When the vacancy-vacancy pair (Va_{Si}–Va_{C}) in 3C-carborundum (3C polytype, charge -1, spin 1/2, about Cs symmetry, nucleus: C with 3 Si at 1.79 to 1.80 Å, 3.3 Å from the atom with the most spin, mean of 2 alike) is calculated with HSE06, the carbon-13 contact hyperfine coupling is 29.3 MHz, the ¹³C anisotropic hyperfine parameter b (A∥ = a + 2b) is 6.89 MHz, the N↑ − N↓ in the atom's Voronoi cell is 0.075 electrons, the l = 0 projected spin population in the atom's PAW sphere is 0.005 electrons and the PAW-sphere p spin population of the atom is 0.039 electrons.